{"formula": "monoclinic cesium monoantimonide", "sg": "P21/c, #14", "xc": "DFT (r2SCAN)", "calculated direct gap Eg,dir [eV]": 0.842, "measured": "CsSb (P212121): band gap 0.8 eV"}
{"formula": "orthorhombic BaSr3O3", "sg": "Imm2, #44", "xc": "DFT (PBEsol)", "V/N [Å³ per atom]": 27.0}